Computed values

crystal, space group, functional, remark, result
Bi2ClF5, #71, DFT-HSE06, -, calculated bandgap energy 5.0 eV
CoLi2O7P2, #15, r2SCAN+U, -, shortest P–O bond length 1.49 Å; shortest Li–O bond length 1.89 Å; shortest Co–O bond length 1.98 Å
As3SbSi2Zn2, #5, DFT-r2SCAN, -, Zn 3d electron count per atom (filled states) 10; VBM-referenced center of mass of the occupied Zn 3d partial DOS -7.11 eV; Si 3p electron count per atom (filled states) 2.5; Sb 5s electron count per atom (filled states) 1.6; VBM-referenced center of mass of the occupied Sb 5s partial DOS -9.32 eV; Sb 5p electron count per atom (filled states) 3.8
AuMgPd4, #65, DFT-r2SCAN, -, average net Bader charge per Mg atom 1.63 e; average net Bader charge per Pd atom -0.24 e; average net Bader charge per Au atom -0.66 e
BiLa6Mg23, #225, DFT-r2SCAN, "metallic, and in good metals electrons carry most of the heat", Pugh's ductility index (B/G) 1.71; compressional wave velocity 4.59 km s⁻¹; shear wave velocity 2.63 km s⁻¹; Debye-averaged speed of sound 2.92 km s⁻¹; TD 291 K; κ_min 0.61 W m-1 K-1
As3Ca3Ga, #62, DFT-r2SCAN, -, Pugh's ductility index (B/G) 1.53; compressional wave velocity 4.82 km s⁻¹; shear wave velocity 2.85 km s⁻¹; Debye-averaged speed of sound 3.15 km s⁻¹; TD 323 K; κ_min 0.69 W m-1 K-1
GaHTi3, #221, DFT-r2SCAN, -, average volume per atom 13 Å^3/atom
PdAu4Bi10, R-3m, r2SCAN+rVV10, -, Fermi-level density of states g(EF) in the presence of SOC 0.29 per eV per atom
La3Ag4Si4, Immm, DFT-r2SCAN, -, La 5d electron count per atom (filled states) 2.2; band center ε_5d − EF of occupied La states -2.19 eV; La 4f electron count per atom (filled states) 0.2; band center ε_4f − EF of occupied La states -1.70 eV; Ag 4d electron count per atom (filled states) 9.7; band center ε_4d − EF of occupied Ag states -5.34 eV
N4Na2O12Pd, #14, DFT-r2SCAN, -, average net Bader charge per Na atom 0.92 e; average net Bader charge per Pd atom 1.04 e; average net Bader charge per N atom 0.90 e; average net Bader charge per O atom -0.54 e
Ba2CmReO6, #225, DFT-r2SCAN, -, E_form (SOC) -2.796 eV/atom; Fermi-level density of states g(EF) in the presence of SOC 0.35 per eV per atom
Br2Cl4Cs2Pa, #12, r2SCAN+rVV10, -, effective electron mass in the a direction 5.0 mₑ; me*[010] 12 mₑ